Task: estimate the r2SCAN+rVV10 result for K2 Np2 S6 U1 in C2/m.
Answer: mean Bader charge (K) 0.82 e, mean Bader charge (U) 2.11 e, mean Bader charge (Np) 1.89 e and mean Bader charge (S) -1.26 e

Task: estimate the r2SCAN+rVV10 result for cadmium sulphide in P6_3mc.
Answer: gap slope with pressure 36.0 meV/GPa, computed gap slope with log volume -2.27 eV, computed least direct gap slope with log volume -2.27 eV and hydrostatic bulk modulus 63.1 GPa
Experiment gives CdS (wurtzite, P63mc) a pressure slope of the gap of 45 meV/GPa (direct gap) and a bulk modulus of 62 GPa (298 K).

Q: What does r2SCAN give for La1 Ru1 Sn1 in Pnma?
A: The mean interband ε2 from 800 to 2500 nm is 26.

Task: estimate the HSE06 result for C12H2AgBr2N4 in P-1.
Answer: computed band gap 0.55 eV

Q: What does r2SCAN give for Ta1 Ti2 Zn1 in P4/mmm?
A: The wavelength (dip in reflectance) is 450 nm and the reflectance (dip in reflectance) is 52 %.

Q: What does r2SCAN give for Ir3Te4S2 in C2/m?
A: The states at Fermi level with spin-orbit coupling is 0.17 per eV per atom.

Q: What does r2SCAN give for Ag1 Ba1 S3 Sc1 in Cmcm?
A: The mean Bader basin volume (Ag) is 18.1 Å³, the mean Bader basin volume (Ba) is 25.8 Å³, the mean Bader basin volume (Sc) is 10.7 Å³ and the mean Bader basin volume (S) is 27.5 Å³.

Task: estimate the r2SCAN result for In1 Mg1 Nb1 Ru1 in F-43m.
Answer: mean Bader charge (Mg) 1.56 e, mean Bader charge (Nb) 0.55 e, mean Bader charge (Ru) -1.68 e and mean Bader charge (In) -0.43 e

Q: What does r2SCAN give for Ge1 La1 Ni2 in Pmma?
A: The states at the Fermi level per eV per atom of its element (La 5d) is 0.66, the states at the Fermi level per eV per atom of its element (La 4f) is 0.10, the states at the Fermi level per eV per atom of its element (Ni 3d) is 0.74, the states at the Fermi level per eV per atom of its element (Ge 4s) is 0.028 and the states at the Fermi level per eV per atom of its element (Ge 4p) is 0.62.

Q: What does r2SCAN give for Ba1 La2 Ru1 Y1 in P4/mmm?
A: The wavelength (dip in reflectance) is 670 nm and the reflectance (dip in reflectance) is 48 %.

Task: estimate the r2SCAN result for Mg1 Pd4 Pt1 in Cmmm.
Answer: interband ε2 (3 eV) 11 and interband ε2 (5 eV) 4.9

Task: estimate the r2SCAN result for Ge4 N6 Sr11 in P4/nbm.
Answer: electrons per atom (filled shells, Ge 4s) 1.6, band centre from the valence band top (filled shells, Ge 4s) -7.28 eV, electrons per atom (filled shells, Ge 4p) 3.2, band centre from the valence band top (filled shells, Ge 4p) -1.50 eV, electrons per atom (filled shells, N 2p) 4.6 and band centre from the valence band top (filled shells, N 2p) -2.38 eV